e + ScCl3(NH3) → NH3 + ScCl3+ + 2e (dissociative ionization, gas phase) was studied in ωB97M-V//ωB97X-D3(BJ) (remark: not checked against measurements), where its thermodynamic threshold energy at 0 K equals 12.49 eV.

Within TASK, LuNi4B (P6/mmm) (remark: not checked against measurements) is found to have a ballistic conductance per unit area across the (0001) plane of 0.668 ×10¹⁵ S/m², a ballistic conductance per unit area across the (10-10) plane of 0.363 ×10¹⁵ S/m², a ballistic conductance per unit area across the (11-20) plane of 0.366 ×10¹⁵ S/m², a ballistic conductance per unit area across the (10-11) plane of 0.512 ×10¹⁵ S/m² and an average Sharvin conductance per unit area over all plane orientations of 0.507 ×10¹⁵ S/m².

Within transition-state theory on rev-vdW-DF2//r2SCAN+rVV10, the reaction N-H* + Hf(NMe2)4 → N-Hf(NMe2)3* + HNMe2 (Hf(NMe2)4 = tetrakis(dimethylamido)hafnium) at a full inhibitor layer of butanoic acid (bound by nPrCOOH + NH2* → C4H7O2* + NH3; 4.3 per nm²), less one molecule per cell, on a-Si3N4 with 4.3 NH2/nm² and 4.3 NH/nm² (lateral cell area 1.16 nm², under 10 Pa of gas) (remark: not checked against measurements; an unconfirmed saddle; its edge-sharing tetrahedra may be unusually reactive; one patch of a glass that a learned potential made; the separated products may be too high; the slab has a lower form; with estimated vibrations) is found to have a common logarithm of the net per-site reaction rate in s⁻¹ at 150 °C, competition from other reactions ignored of -25.6, a common logarithm of the net per-site reaction rate in s⁻¹ at 250 °C, competition from other reactions ignored of -21.9 and a common logarithm of the net per-site reaction rate in s⁻¹ at 350 °C, competition from other reactions ignored of -19.4.

N on Ga's site in wurtzite GaN (P63mc) (charge +3, spin 1/2, about Cs symmetry, nucleus: Ga with 4 N at 1.94 to 1.96 Å, 4.73 Å from the atom with the most spin, mean of 2 alike) was studied in PBEsol on HSE06 geometries, where its spin-up minus spin-down electron count in the atom's Voronoi cell equals 0.004 electrons.

the gas-phase dissociation Sn(OtBu)3 → Sn(OtBu)2 + OtBu was studied in r2SCAN-D4//ωB97X-D3(BJ) (remark: not checked against measurements), where its bond dissociation energy D_0 equals 1.51 eV.

Within HSE06 on r2SCAN geometries, an O atom (bonded to 1 Ga and 2 Zn; 4.00 Å from the defect) at an O vacancy (charge +2; the missing O was bonded to 4 Zn; nearest metals Zn at 2.0 Å, Zn at 2.1 Å, Zn at 2.2 Å, Zn at 2.8 Å and Zn at 3.3 Å) in amorphous oxide with a metal composition of In:Ga:Zn = 1:1:4 (remark: such values missed their lab check; a learned potential made the glass) is found to have a ¹⁷O C_Q of 4.15 MHz.

Within r²SCAN, Na/Al co-substituted wurtzite ZnO with cation-site fractions of 16.7% Na and 16.7% Al (fully relaxed, single Zn32Na8Al8O48 SQS) (remark: the same calculation in r2SCAN+rVV10 missed its lab check) is found to have an electronic dielectric constant in the basal plane of 3.68 and a high-frequency dielectric constant parallel to the c axis of 3.76.

the gas-phase reaction MoO2Br2 + HI → MoO2BrI + HBr was studied in ωB97X-D3(BJ), where its ΔS‡(298 K, 1 bar) relative to separated reactants on the singlet surface equals -145.4 J/(mol K) and its change in zero-point energy on going from the free reactants to the singlet transition state equals -2.9 kJ mol⁻¹.

An aluminum atom occupying a silicon lattice site in sinoite (Si2ON2) was studied in HSE, where its dNN(Al–O) at q = +1 equals 1.67 Å, its Al dopant offset from the lattice site at q = +1 equals 0.15 Å, its dNN(Al–O) at q = 0 equals 1.69 Å, its Al dopant offset from the lattice site at q = 0 equals 0.15 Å, its dNN(Al–O) at q = -1 equals 1.72 Å and its Al dopant offset from the lattice site at q = -1 equals 0.06 Å.

An In atom (bonded to 6 O at 2.11 to 2.52 Å) in glassy In2O3 (defect-free quenched configuration #4) was studied in r2SCAN with semicore states (remark: such values missed their lab check, which had only other elements; a learned potential made the glass), where its quadrupole coupling constant C_Q of ¹¹⁵In equals -206 MHz.

Within r2SCAN+rVV10, CoCp(CO)2 adsorbed on bare monoclinic HfO2(-111) (coverage 0.76 × 10¹⁴ cm⁻², molecular state) is found to have a Bader net charge on the adsorbed molecule or its fragments of -0.10 e and an adsorbate-induced shift of the vacuum level of -0.28 eV.

Within scalar-relativistic Hartree-Fock, the Sr–Ru pair (neutral atoms, isolated) (lowest electronic state found, relative to the separated-atom limit) (remark: not checked against measurements) is found to have an E_int at R = 1.4 Å of 31.72 eV, an E_int at R = 1.5 Å of 20.79 eV, an E_int at R = 1.6 Å of 13.97 eV, an E_int at R = 1.8 Å of 6.673 eV, an E_int at R = 2 Å of 3.709 eV and an E_int at R = 2.2 Å of 2.283 eV.

TaBr5 + SiHCl3 → Ta(SiCl3)Br4 + HBr (silylation, gas phase) was studied in PW6B95-D3(BJ)//ωB97X-D3(BJ) (remark: not checked against measurements), where its ΔHr(T = 298 K) equals 104.4 kJ mol⁻¹.

The ligand transfer F* + SiCl2(CH3)2 → Cl* + SiFCl(CH3)2, which hands Cl to a top Hf atom (originally bonded to 6 F) on amorphous-state HfF4 (1.39 nm² supercell) was studied in r2SCAN+rVV10 (remark: one site of one small amorphous model), where its ΔZPE of activation from the adsorbed state equals -0.01 eV, its zero-point energy correction to the transition-state energy, relative to the separated reactants equals 0.03 eV, its change in zero-point energy on adsorption, before reaction equals 0.04 eV and its zero-point energy correction to the reaction energy, from separated reactants to separated products equals 0.01 eV.

the reaction Rh(cod)(Cp)* → Rh(cyclo[CCHCHCHCH])(cod)* + H* on Rh(111) precovered with 1.3 (Cp) per nm² (1.57 nm² cell, cod: 1,5-cyclooctadiene) was studied in harmonic transition-state theory on rev-vdW-DF2 (remark: this method missed its lab check on clean surfaces' barriers; may be too fast, as any rise to the separated fragments isn't counted), where its log10 of the forward rate constant in s⁻¹ at 200 °C equals 11.1, its log10 of the forward rate constant in s⁻¹ at 300 °C equals 11.4 and its log10 of the forward rate constant in s⁻¹ at 400 °C equals 11.6.

Within PBE0-D3(BJ), the gas-phase reaction TaF5 + H2S → TaF4(SH) + HF is found to have a magnitude of the imaginary vibrational frequency at the first-order saddle point of 626 cm-1, a TS S-H bond distance (cleaving bond) of 1.654 Å, a TS Ta-F bond distance (cleaving bond) of 2.135 Å, a F-H distance of the forming bond at the TS of 1.147 Å and a Ta-S distance of the forming bond at the TS of 2.584 Å.

Ta-doped 2H-WSe2 (P63/mmc, 12.5% of W sites substituted, 2.0×10²¹ cm⁻³) (periodically doped bulk layered solid, neutral dopants, cell held at the pristine r2SCAN+rVV10 size and shape, no spin-orbit interaction) was studied in LAK on r2SCAN+rVV10 geometries (remark: not checked against measurements), where its p/NA equals 1.

Within PBEsol on r2SCAN+rVV10 geometries, anatase TiO2 ((100) film at -1% biaxial strain, space group Imma, the ideal anatase cell's axes) (remark: not checked against measurements) is found to have a ⟨Z*aa⟩ of Ti of 6.44 e, a mean Born effective charge Z*bb of Ti of 6.70 e, a Born effective charge along c averaged over all Ti ions of 5.71 e, a ⟨Z*aa⟩ of O of -3.22 e, a mean Born effective charge Z*bb of O of -3.35 e and a Born effective charge along c averaged over all O ions of -2.86 e.

Pentakis(dimethylamido)tantalum adsorbed on a full inhibitor layer of (dimethylamino)trimethylsilane (bound by SiMe3(NMe2) → SiC5H14N* + ½ H2; 1.9 per nm²), less one molecule per cell, on pristine Ru(0001) (surface cell area 1.57 nm²) was studied in r2SCAN+rVV10, where its shortest distance from the molecule's H to the surface's Ru equals 2.44 Å, its precursor Ta height above the top non-hydrogen atom of the undisturbed layer equals 0.4 Å and its total Bader charge of the adsorbed molecule equals -0.06 e.

The reaction C8H17S* → C8H16 + SH* at a full inhibitor layer of 1-octanethiol (bound by OctSH + OH* → C8H17S* + H2O; 4.5 per nm²) on OH-terminated amorphous Al2O3 (7.2 OH nm⁻²) (surface cell area 1.11 nm²) was studied in ωB97M-V//r2SCAN+rVV10 (remark: r2SCAN+rVV10 missed its lab check on layers' densities and losses; one patch of a glass that a learned potential made; the slab has a lower form), where its kinetic barrier equals 2.31 eV, its ΔE_rxn to the adsorbed products equals 0.96 eV, its reaction energy ΔE, products fully separated equals 1.71 eV and its gaseous product desorption energy equals 0.75 eV.

inward diffusion of H at the Ni/Si-terminated NiSi(111) surface (axes b < a < c, the most weakly bound atom of an adsorbed layer of 10.4 H atoms/nm² (8 per cell), with the others left on the surface, from its most stable site on the surface to that up to 2.15 Å deep) was studied in RPBE on rescaled rev-vdW-DF2 geometries (remark: not checked against measurements; metastable, as a structure with two adatoms bonded lies lower), where its ZPE-uncorrected overall barrier equals 0.52 eV.

Within harmonic transition-state theory on rev-vdW-DF2, CH3NH(ads) → CH3N(ads) + H(ads) on C54-TiSi2(131) (Si/Ti termination, a < b < c) (remark: this method missed its lab check on barriers) is found to have a log10 of the forward rate constant in s⁻¹ at 200 °C of 4.0, a log10 of the forward rate constant in s⁻¹ at 300 °C of 5.6, a log10 of the forward rate constant in s⁻¹ at 400 °C of 6.8 and a log10 kb (s⁻¹ per site, unit coverages) at 300 °C of 0.5.

gaseous InMe(OSiMe3)⁻ (singlet, anion of: methyl(trimethylsiloxo)indium) was studied in ωB97X-D3(BJ), where its ZPE correction equals 4.036 eV.

Within r²SCAN, an O atom (bonded to 4 In; 3.58 Å from the defect) at an O vacancy (charge 0; the missing O was bonded to 4 In; nearest metals In at 1.7 Å, In at 2.3 Å, In at 2.6 Å, In at 2.7 Å and Ga at 3.4 Å) in amorphous In-Ga-Zn oxide (In:Ga:Zn = 10:1:1) (remark: such values missed their lab check; a learned potential made the glass; it may ionize in a larger cell) is found to have a ¹⁷O C_Q of 2.33 MHz and an electric field gradient asymmetry parameter of 0.75.